Computed values

Ru(0001), with a quarter layer of O in hcp hollows (2×2), Br atom (bonded to Ti, and to 2 Ru of the surface; Br-Ti 2.86 Å, Br-surface Ru 2.61 to 2.62 Å) of intact adsorbed TiBr4, coverage 0.99 per nm²; r2SCAN ΔSCF on r2SCAN+rVV10 geometries (remark: its lab check passed, but had no case like this; partly dissociated, with a bond stretched by over 18%; at best metastable, as a reacted form is lower; a bond of the surface opens); E_B(Br 3d5/2) (E_F = 0, calibrated to one experimental line): 68.95 eV
polar Pca2₁ phase of ZrO2 with 12.5 cat.% Al and compensating vacancies on 3.12% of O sites, (001) film at -2% biaxial strain, one quasi-random Zr28Al4O62 cell; DFT (PBEsol) (remark: not checked against measurements; the polar phase is strongly distorted); a-axis length: 5.120 Å; cell length b: 4.919 Å; lattice constant c: 5.117 Å
InGaZnO4 quenched into the amorphous state at 270 K ps⁻¹, O atom (bonded to 1 In, 1 Ga and 2 Zn; to 1 In, 1 Ga and 1 Zn without the defect; 2.52 Å from the defect) at an O vacancy with one H 3.0 Å away (charge -1; as H on metal; the missing O was bonded to 1 In, 1 Ga and 1 Zn; the metals nearest to the vacant site are Zn at 1.6 Å, In at 2.0 Å, Ga at 2.5 Å, Zn at 3.1 Å and Zn at 3.5 Å); HSE06 on r2SCAN geometries (remark: such values missed their lab check; a learned potential made the glass; it may ionize in a larger cell; metals trap two of the electrons, and in HSE06 such forms are almost never as stable as charge +1; includes a lasting rearrangement of the glass); electric quadrupole coupling constant C_Q of the O-17 nucleus: -2.18 MHz
θ-Al2O3 [C2/m], V_O-V_O complex, charge -1, spin 1/2, on the O site with 3 Al at a mean 1.83 Å and the O site with 3 Al at a mean 1.79 Å, about C1 symmetry, nucleus: Al with 6 O at 1.84 to 2.04 Å, 5.28 Å from the atom with the most spin; HSE06 hybrid DFT (remark: the isotropic part lacks core polarization); isotropic hyperfine parameter a for ²⁷Al: 43.3 MHz; axial part b of the aluminum-27 hyperfine interaction (A∥ = A_iso + 2b): 0.55 MHz